Computed values

We ran r²SCAN on W4YCaBa4N12 [Cmmm, orthorhombic] and found that its enthalpy of formation is -1.09 eV/atom.
When the VTi2BC2 (111) surface [Cmcm, orthorhombic] is calculated with r²SCAN, the surface energy σ is 2.16 J/m2.